DFT results

With r2SCAN on HSE06 geometries, we obtain for interstitial F paired with interstitial F in 4H-CSi (4H polytype, charge -1, spin 1/2, about Cs symmetry, nucleus: C with 4 Si at 1.85 to 1.89 Å, 2.65 Å from the atom with the most spin, mean of 2 alike) (remark: this charge is never the stable one) an atomic spin population (Voronoi partitioning) of 0.037 electrons.